* low-density amorphous InGaZnO4 (5.24 g/cm³), In atom (with a share of the trapped electrons; neighbours O at 2.15, 2.18, 2.31 and 2.35 Å; nearest metal Zn at 2.64 Å; 2.8 Å from the defect) at interstitial H (charge -1; as a hydroxyl; nearest metals Ga at 2.5 Å, In at 2.8 Å, Zn at 3.1 Å, Ga at 3.2 Å and Zn at 5.4 Å): LAK on r²SCAN geometries (remark: such values missed their lab check, which had only other elements; a learned potential made the glass; it may ionize in a larger cell; metals trap two of the electrons, and in HSE06 such forms are almost never as stable as charge +1; includes a lasting rearrangement of the glass) nuclear quadrupole interaction constant C_Q(¹¹⁵In) 281 MHz, asymmetry η_Q of the quadrupole coupling tensor 0.79